sapphire (Al2O3), Os atom occupying an Al lattice site (Os_Al), total magnetic moment 1 μB for q = 0 and 0 μB for q = -1 by HISS (remark: such values missed their lab check) => vertical emission energy if radiative (electron capture at charge 0) 2.68 eV, vertical photoionization energy (electron release from charge -1) 5.01 eV, vertical emission energy if radiative (hole capture at charge -1) 4.44 eV, vertical photoionization energy (hole release from charge 0) 6.77 eV
clean W(110) surface, reaction Mo(NtBu)2(NMe2)2 → Mo(NtBu)(NMe2)2* + NtBu* (Mo(NtBu)2(NMe2)2 = bis(tert-butylimido)bis(dimethylamido)molybdenum) at a full inhibitor layer of 3-hexyne (bound by hexyne → C6H9* + ½ H2; 3.4 per nm²), less one molecule per cell,, supercell area 1.48 nm², p_gas = 10 Pa by transition-state theory on r²SCAN+rVV10 (remark: not checked against measurements; from a constrained structure, not a true saddle; the final products' energy is unknown; with estimated vibrations) => log10 of the net rate per site in s⁻¹, ignoring competing reactions (150 °C) -55.7, log10 of the net rate per site in s⁻¹, ignoring competing reactions (250 °C) -46.3, log10 of the net rate per site in s⁻¹, ignoring competing reactions (350 °C) -39.9